With BEEF-vdW, we obtain for rhombohedral RbSmSe2 (rubidium samarium selenide) (R-3m) a near-Fermi-level density of states (DOS, window half-width ≈ 0.2 eV) of 1.553 states/eV per atom, an average vF of 0.552 10⁵ m/s, a spin polarization ratio near the Fermi energy of 99.74 % and a largest atomic spin magnetic moment of 5.241 μB.